| crystal | symmetry | system | method | remark | result |
|---|---|---|---|---|---|
| β-trisilicon tetranitride | P6_3/m, #176 | N_i defect, total magnetic moment 1 μB for q = 0 and 0 μB for q = -1, metastable configuration at q = -1 | HSE06 hybrid DFT | such values missed their lab check | emission linewidth at 0 K for electron capture by the 0 charge state 0.67 eV; emission bandwidth at 0 K for hole capture by a center of charge -1 0.68 eV |
| baddeleyite-type hafnium(IV) oxide | - | nearest-neighbor La_Hf–H_i pair, total magnetization (μB): 0 for q = 0, 1 for q = -1 | HSE06 hybrid DFT | one charge is never the lowest (negative U); the host also self-traps holes; such values missed their lab check | emission bandwidth at 0 K for hole capture by a center of charge -1 0.53 eV |
| elemental silicon-I | - | nearest-neighbor Ga_Si–V_Si pair, total magnetization (μB): 0 for q = +1, 1 for q = 0 | HSE06 hybrid DFT | such values missed their lab check | emission linewidth at 0 K for electron capture by the +1 charge state 0.10 eV |
| beta-Ga2O3 | C2/m | N on O's site, on the O site with 3 Ga neighbours at a mean 1.91 Å, net spin 1 μB at charge +2 and 0 μB at charge +1, in a metastable form at charge +1 | DD-r2SCAN | the host also self-traps holes; such values missed their lab check | emission bandwidth at 0 K for hole capture by a center of charge +1 0.59 eV |
| wurtzite GaN | P63mc | Ag on Ga's site, net spin 1 μB at charge -1 and 0 μB at charge -2, in a metastable form at charge -1 | DD-r2SCAN | such values missed their lab check | emission linewidth at 0 K for electron capture by the -1 charge state 0.40 eV; emission bandwidth at 0 K for hole capture by a center of charge -2 0.38 eV |
| 4H-carborundum | P6_3mc, #186 | Rh_i defect, total magnetization (μB): 0 for q = +3, 1 for q = +2 | DD-r2SCAN | such values missed their lab check | emission linewidth at 0 K for electron capture by the +3 charge state 0.35 eV |
| diamond-cubic germanium | Fd-3m, #227 | vanadium interstitial, total magnetization (μB): 3 for q = +2, 4 for q = +1 | HSE06 hybrid DFT | such values missed their lab check | emission linewidth at 0 K for electron capture by the +2 charge state 0.04 eV; emission bandwidth at 0 K for hole capture by a center of charge +1 0.04 eV |
| alpha-Al2O3 | R-3c | Os on Al's site, net spin 2 μB at charge +1 and 1 μB at charge 0 | HISS | such values missed their lab check | emission linewidth at 0 K for electron capture by the +1 charge state 0.75 eV; emission bandwidth at 0 K for hole capture by a center of charge 0 0.73 eV |
| baddeleyite (zirconium(IV) oxide) | - | Co_Zr defect, total magnetization (μB): 4 for q = -1, 3 for q = -2 | r2SCAN meta-GGA | the host also self-traps holes; such values missed their lab check | emission bandwidth at 0 K for hole capture by a center of charge -2 0.48 eV |
| zinc-blende ZnSe | - | Ni_Zn defect, total magnetization (μB): 2 for q = 0, 1 for q = -1 | r2SCAN meta-GGA | such values missed their lab check | emission bandwidth at 0 K for hole capture by a center of charge -1 0.15 eV |
| HfZrO4 | Pc | vacancy of Zr, net spin 1 μB at charge -3 and 0 μB at charge -4, in a metastable form at charge -4 | HISS | one charge is never the lowest (negative U); such values missed their lab check | emission linewidth at 0 K for electron capture by the -3 charge state 0.62 eV |
| α-quartz silicon(IV) oxide | - | vanadium replacing Si, total magnetization (μB): 1 for q = 0, 2 for q = -1 | HSE06 hybrid DFT | such values missed their lab check | emission linewidth at 0 K for electron capture by the 0 charge state 0.69 eV; emission bandwidth at 0 K for hole capture by a center of charge -1 0.67 eV |